Computed values

When an O atom (bonded to 2 In, 1 Ga and 1 Zn; 3.87 Å from the defect) at interstitial H (charge -1; as a hydroxyl; nearest metals Zn at 2.3 Å, Zn at 2.4 Å, Ga at 2.5 Å, Ga at 2.6 Å and In at 2.6 Å) in amorphous In-Ga-Zn oxide (In:Ga:Zn = 3:1:1) is calculated with LAK on r2SCAN geometries (remark: such values missed their lab check; a learned potential made the glass; it may ionize in a larger cell; metals trap two of the electrons, and in HSE06 such forms are almost never as stable as charge +1), the ¹⁷O NMR quadrupolar coupling parameter C_Q is 1.72 MHz.